Calculations on GaKTe<sub>2</sub> (I2<sub>1</sub>3, #199) with HSE06 yield a cell volume per atom of 36.3 Å³/atom.
With r²SCAN, we obtain for GeO<sub>2</sub>Ti<sub>2</sub> (Pmmn, #59) a cell volume per atom of 11.7 Å³/atom.
With r²SCAN+rVV10, we obtain for Ca<sub>2</sub>CuSb (Fm-3m, #225) a cell volume per atom of 25.0 Å³/atom.
With r²SCAN, we obtain for NbMnAuSnSi (P21/m) a cell volume per atom of 18.0 Å³/atom.
With r²SCAN, we obtain for Al<sub>2</sub>NbTi<sub>2</sub> (Pmn2<sub>1</sub>, #31) a cell volume per atom of 16.5 Å³/atom.
With r²SCAN, we obtain for ordered Rb0.75Li0.25Ge0.5Si0.5 (Pnma, orthorhombic) a cell volume per atom of 31.7 Å³/atom.
Calculations on Ag<sub>3</sub>GaO<sub>5</sub>Si (P4/n, #85) with r²SCAN yield a cell volume per atom of 13.3 Å³/atom.
With r²SCAN+U, we obtain for Fe<sub>2</sub>Li<sub>3</sub>O<sub>5</sub> (Cc, #9) a cell volume per atom of 8.7 Å³/atom.
Calculations on CsNa<sub>5</sub>Te<sub>3</sub> (P4<sub>2</sub>/mnm, #136) with HSEsol yield a cell volume per atom of 36.9 Å³/atom.
With r²SCAN+rVV10, we obtain for BiGa<sub>3</sub>O<sub>6</sub> (Pbcm, #57) a cell volume per atom of 10.8 Å³/atom.
With r²SCAN+U, we obtain for CdFe<sub>4</sub>O<sub>12</sub>V<sub>2</sub> (Cmce, #64) a cell volume per atom of 12.2 Å³/atom.
Calculations on BiCoSi<sub>2</sub> (P-1, #2) with r²SCAN+rVV10 yield a cell volume per atom of 18.6 Å³/atom.
Calculations on Fe<sub>2</sub>Mg<sub>2</sub>Se<sub>5</sub> (Pmmn, #59) with r²SCAN+rVV10 yield a cell volume per atom of 22.4 Å³/atom.
Calculations on BaFeSn (P-1, #2) with r²SCAN yield a cell volume per atom of 30.8 Å³/atom.
With r²SCAN, we obtain for GdIn<sub>3</sub>O<sub>6</sub> (P2<sub>1</sub>2<sub>1</sub>2<sub>1</sub>, #19) a cell volume per atom of 13.2 Å³/atom.
Calculations on Co<sub>2</sub>MnO<sub>6</sub>Si (R3, #146) with r²SCAN+U yield a cell volume per atom of 9.3 Å³/atom.
Calculations on Ru2IrO7 (P21/c) with r²SCAN+rVV10 yield a cell volume per atom of 11.0 Å³/atom.
Calculations on HfMg<sub>3</sub> (Pm-3m, #221) (NM calculation) with r²SCAN+rVV10 yield a cell volume per atom of 21.4 Å³/atom.
With r²SCAN, we obtain for Mo<sub>2</sub>SiZr<sub>2</sub> (P2<sub>1</sub>/m, #11) a cell volume per atom of 17.7 Å³/atom.
With r²SCAN, we obtain for GaSnV<sub>2</sub> (Cmmm, #65) a cell volume per atom of 18.9 Å³/atom.
With r²SCAN+rVV10, we obtain for C<sub>21</sub>N (P-1, #2) (NM calculation) a cell volume per atom of 8.6 Å³/atom.
Calculations on As<sub>2</sub>LiSn<sub>2</sub> (R-3m, #166) with rev-vdW-DF2 yield a cell volume per atom of 23.6 Å³/atom.
With r²SCAN, we obtain for In6B (Imm2) a cell volume per atom of 24.0 Å³/atom.
With r²SCAN, we obtain for K<sub>4</sub>LiN<sub>3</sub>Sn<sub>2</sub> (P1, #1) a cell volume per atom of 27.9 Å³/atom.